Q: What does r2SCAN on HSE06 geometries give for a Vac<sub>In</sub>-N<sub>O</sub> pair in bixbyite In<sub>2</sub>O<sub>3</sub> (space group Ia-3, no. 206) (charge 0, spin 1, on the In site with 6 O at a mean 2.19 Å, about C1 symmetry, nucleus: In with 5 O at 2.13 to 2.17 Å and 1 N at 2.50 Å, 2.5 Å from the atom with the most spin) (remark: the isotropic part lacks core polarization)?
A: The isotropic part of the ¹¹⁵In hyperfine interaction is 87.5 MHz and the axial component of the ¹¹⁵In hyperfine tensor, (A∥ − a<sub>iso</sub>)/2 is 9.33 MHz.